DFT results

ScBiAs2Se4Te2 (No. 8) | r2SCAN+rVV10 (remark: doubtful: it includes the strain energy of another functional's geometry) | energy of mixing from ScAs3Se4Te2 and ScBi3Se4Te2 in the Cm structure: -0.202 meV/atom
ScBi2AsSe4Te2 (Cm) | DFT (LDA) (remark: doubtful: it includes the strain energy of another functional's geometry) | energy of mixing from ScAs3Se4Te2 and ScBi3Se4Te2 in the Cm structure: 13.68 meV/atom